According to r²SCAN, O diffusion along the (10-11)[1-210] symmetric tilt grain boundary in hcp Ti (remark: this method missed its lab check) has an O interstitial migration barrier along [1-210] of 1.99 eV and an O interstitial migration barrier along [10-1-2] of 2.11 eV. At the r²SCAN level, diffusion of oxygen along the Σ3 (111)[1-10] symmetrical tilt grain boundary in body-centered cubic tungsten (remark: this method missed its lab check) shows an O interstitial migration barrier along [1-10] of 1.56 eV and an O interstitial migration barrier along [11-2] of 1.56 eV. At the GGA-PBEsol level, O diffusion along the (20-21)[1-210] symmetric tilt grain boundary in hcp Ru (remark: the same calculation in r2SCAN missed its lab check) shows an O interstitial migration barrier along [1-210] of 1.00 eV and an O interstitial migration barrier along [10-1-4] of 2.27 eV.